DFT results

- gas-phase reaction Ni(Me-amd)2 → Ni(Me-amd) + Me-amd, Me-amd: N,N'-dimethylacetamidinato: ωB97M-V//PBE0-D3(BJ) (remark: not checked against measurements; unsure, as CCSD(T) disagrees) bond dissociation enthalpy at 298 K 346.1 kJ/mol, Gibbs energy of reaction at 298 K and 1 bar 284 kJ/mol, Gibbs energy of reaction at 500 K and 1 bar 238 kJ/mol, Gibbs energy of reaction at 700 K and 1 bar 193 kJ/mol
- parallel bilayer of H-MoTe2 in AbA AbA stacking, under -4% biaxial strain, stacking listed bottom to top, anions in uppercase: optB86b-vdW (remark: not checked against measurements; sensitive to the choice of valence shells) energy relative to AbA BcB stacking 75.68 meV per unit cell, interlayer spacing between the facing atomic planes 4.173 Å
- the reaction Ru(CH2CHCHCH2)(PhEt)* + O* → Ru(CH2CHCHCH2)* + cyclo[C(CH2CH3)CH(O)CHCHCHCH]* on Ru(10-15), PhEt: ethylbenzene: RPBE//rev-vdW-DF2 (remark: the path may rise further; a much lower path may exist; only an estimate, as no saddle converged) activation barrier from the separately adsorbed reactants 3.62 eV
- adsorbed Si atom on SiCl-precovered Mo(110), SiCl precoverage 7.1 × 10¹⁴ cm⁻², lateral cell area: 1.12 nm²: rev-vdW-DF2 (remark: this method missed its lab check on clean surfaces) formation energy (against SiH4(g) and H2(g)) 0.05 eV, change in adsorption energy from the clean surface (positive if weaker) 1.20 eV